Calculated properties

compound	space group	case	method	remark	distance from the N atom to its nearest neighbour, Al (charge 0) [Å]	displacement of the N atom from the lattice site (charge 0) [Å]	distance from the N atom to its nearest neighbour, Al (charge -1) [Å]	displacement of the N atom from the lattice site (charge -1) [Å]
CuAu-ordered GaAlAs2	P-4m2	N on As's site, an ordered alloy	DD-RSH-CAM	this charge state isn't settled	1.96	0.05	1.94	0.09